Calculated properties

DD-PBE0 on HSE06 geometries gives the Be_{Al}-Zn_{Al} complex in aluminium nitride (AlN) (charge +1, spin 3/2, about Cs symmetry, nucleus: N with 1 Be at 1.77 Å, 2 Al at 1.92 Å and 1 Zn at 2.17 Å, 3.11 Å from the atom with the most spin) (remark: a lower, rearranged state exists; a state with opposed spins is lower; the ground state is unsure) a ¹⁴N isotropic hyperfine coupling constant of 5.38 MHz, a nitrogen-14 anisotropic hyperfine parameter (A∥ − a)/2 of 9.69 MHz, a ¹⁴N NQCC of 5.65 MHz and a spin density integrated over the atom's Voronoi cell of 0.646 electrons.